Simulation summary

Compound  Space group  System  Theory  Result  lab value
monoclinic KNaCu2Te2 (potassium sodium copper telluride)  C2/m, No. 12  -  hybrid DFT (HSE06)  unit cell dimension a 7.713 Å; unit-cell parameter b 4.454 Å; lattice constant c 9.315 Å; ρ 4.611 g/cm3; average nearest-neighbor distance ⟨dNN⟩ 2.863 Å; average distance d_avg from Te to the 3 nearest atoms 2.573 Å  -
post-perovskite magnesium metagermanate  Cmcm, No. 63  -1% biaxial strain in the (100) plane  DFT (r2SCAN)  unit cell dimension a 2.816 Å; unit-cell parameter b 9.248 Å; lattice constant c 6.862 Å; ρ 5.386 g/cm3; average nearest-neighbor distance ⟨dNN⟩ 1.920 Å; minimum first-shell distance around O 1.880 Å  unstrained MgGeO3 (ilmenite, R-3): density 4.97 g/cm³
trigonal Hf3PtSe8 (hafnium platinum selenide)  P-3m1, No. 164  -1.6% biaxial strain in the (0001) plane  r²SCAN+D3(BJ)  unit cell dimension a 3.677 Å; lattice constant c 24.35 Å; ρ 7.932 g/cm3; average nearest-neighbor distance ⟨dNN⟩ 2.614 Å; minimum first-shell distance around Pt 2.502 Å; longest Pt bond length in the first coordination shell 2.502 Å  -
monoclinic GaAlP2 (gallium aluminum phosphide)  P21/m, No. 11  -  DFT (r2SCAN)  unit cell dimension a 6.662 Å; unit-cell parameter b 3.852 Å; lattice constant c 6.812 Å; ρ 3.187 g/cm3; average nearest-neighbor distance ⟨dNN⟩ 2.296 Å; β angle of the conventional unit cell 109.0 deg  -
monoclinic Ag2BrCl3  Pm, No. 6  -  r²SCAN+D3(BJ)  unit cell dimension a 6.661 Å; unit-cell parameter b 3.607 Å; lattice constant c 6.787 Å; ρ 4.500 g/cm3; average nearest-neighbor distance ⟨dNN⟩ 2.488 Å; average distance d_avg from Cl to the 2 nearest atoms 2.472 Å  -
monoclinic HfTiRuPtSb2  Cc, No. 9  +2.4% uniaxial strain along [010]  DFT (r2SCAN)  unit cell dimension a 8.770 Å; unit-cell parameter b 9.034 Å; lattice constant c 7.559 Å; ρ 10.41 g/cm3; average nearest-neighbor distance ⟨dNN⟩ 2.653 Å; minimum first-shell distance around Ti 2.612 Å  -
NaCl-type baria  -  -  DFT-PBEsol  unit cell dimension a 5.489 Å; ρ 6.158 g/cm3; average nearest-neighbor distance ⟨dNN⟩ 2.745 Å; shortest interatomic distance involving Ba 2.745 Å  a = 5.53 Å (rock salt), density 6.09 g/cm³ (halite, calculated from molar volume)
trigonal diarsenic triselenide  P-3m1, No. 164  at 2 GPa  HSE06+D3  unit cell dimension a 3.702 Å; lattice constant c 9.279 Å; ρ 5.831 g/cm3; average nearest-neighbor distance ⟨dNN⟩ 2.616 Å; minimum first-shell distance around Se 2.582 Å; longest Se bond length in the first coordination shell 2.750 Å  As2Se3 (amorphous) at ambient pressure: density 4.56 g/cm³